Calculated properties

[DFT (PBEsol)] hydroxylated (101) face of α-cristobalite SiO2 with 4.9 OH nm⁻² present as single silanols, band of the antisymmetric Si-C stretch of CH3 bonded to Si (mixed with the rock of CH3 bonded to Si; one mode per cell) at the reacting site before the step O-SiMe3* + GaMe3 → O-GaMe2* + SiMe4 (earlier: SiMe3(NMe2) binds at O-H and loses NMe2 as HNMe2), 1.6 nm² cell (remark: not checked against measurements; less sure, as it couples to atoms that were held): infrared intensity (per cell, field normal to the surface) = 0.3 km/mol